Calculated properties

With PET-OMAD-S (machine-learned potential), we obtain for CuZr [Cm] (+2% biaxial strain parallel to (010), zero out-of-plane strain) an elastic strain energy of 9.950 meV per atom and a direction-averaged in-plane stress σip (positive for tension) of 4.510 GPa.
Calculations on an isolated sheet of vanadium ditelluride (VTe2) (+2% in-plane biaxial strain) with PBEsol (remark: doubtful) yield an elastic strain energy of 4.813 meV per atom.
Calculations on LaOS [Cmce] (+0.75% [100] uniaxial strain) with MACE-MPA-0 (machine-learned potential) yield an elastic strain energy of 0.289 meV per atom and a uniaxial tensile stress (negative in compression) of 0.658 GPa.
With PBE, we obtain for LuRbSe2 [R-3m] (-1.5% [0001] uniaxial strain) an elastic strain energy of 1.280 meV per atom and a uniaxial tensile stress (negative in compression) of -0.893 GPa.